Simulation summary

Pd6ZnIn5 (010) (space group C2/m), 13.7 Å thick layer | PBEsol | work function Φ 4.6 eV
rhombohedral lanthanum gallate, substitutional gadolinium impurity at the lanthanum site, site fraction 1/8 | r2SCAN | computed width of the largest electronic gap close to EF 4.189 eV | computed E_LUMO − E_HOMO 4.189 eV [measured: undoped LaGaO3 (orthorhombic perovskite, Pnma): band gap 4.4 eV]
Sc4Rh8Zn2CdGa (space group I4/mmm) | PET-MAD-S 1.6 (machine-learned potential) | Hill-averaged shear modulus GH 75.30 GPa | isotropic Young's modulus in the Voigt–Reuss–Hill (VRH) scheme 194.5 GPa | maximum phonon frequency at Γ (simulation cell) 283.1 1/cm | alloy formation enthalpy from the P4/mmm parent compounds Sc2Rh4ZnGa and Sc2Rh4ZnCd -5.729 meV per atom | ν_VRH 0.292 | vL (polycrystal) 5.322 km/s
CaAuAl (100) (space group P4/nmm), 10.7 Å thick layer | PBEsol | work function Φ 3.7 eV